DFT results

RbCdAs (P6₃/mmc, no. 194) by r2SCAN+rVV10 -> density ρ 4.80 g/cc, E_hull (compound itself excluded from the hull) 29 meV per atom, cohesive energy (E_coh) 2.25 eV per atom
RbSrLaI₆ (P312, no. 149) by r2SCAN+rVV10 -> density ρ 3.81 g/cc, E_hull (compound itself excluded from the hull) 112 meV per atom, cohesive energy (E_coh) 3.47 eV per atom